DFT results

| formula | case | functional | remark | post-relaxation distance from the extra H to its nearest Zr [angstrom] | post-relaxation distance from the extra H to its nearest O [angstrom] | post-relaxation distance from the extra H to its nearest Hf [angstrom] |
|---|---|---|---|---|---|---|
| (001)-oriented polar orthorhombic Hf0.5Zr0.5O2 (space group Pca2_1) between short-circuited titanium-terminated TiN(111) electrodes | 8 cation planes thick, ordered alloy, rock-salt TiN strained to fit the film, abrupt single-domain model, polarization counted from cubic fluorite, polarized from bottom to top, with one added H atom between cation planes 7 and 8 from the bottom, one per 79 Å², neutral cell | r²SCAN+rVV10 | not checked against measurements; the film became distorted at an interface | 1.97 | 2.18 | 1.96 |